Measurements on BeTe (zinc blende, F-43m) find a smallest direct gap of 4.1 eV (300 K, optical reflection). When wurtzite BeTe is calculated with hybrid DFT (HSE06), the calculated least direct gap is 3.56 eV. We ran Boltzmann transport at a constant relaxation time (r²SCAN's bands fitted to HSE06's, with spin-orbit coupling) on CSe2 in Cmce and found that its conductivity mass with 10²¹ holes per cm³ at 600 K is 1.35 mₑ, its Seebeck coefficient with 10²¹ holes per cm³ at 600 K from the bands alone is 104 μV/K, its ratio of the best axis's peak power factor with electrons at 600 K to the worst axis's at that doping is 6.4, its ratio of the best axis's peak power factor with holes at 600 K to the worst axis's at that doping is 2.6, its complexity factor with 10²¹ electrons per cm³ at 600 K is 1.9 and its complexity factor with 10²¹ holes per cm³ at 600 K is 1.6.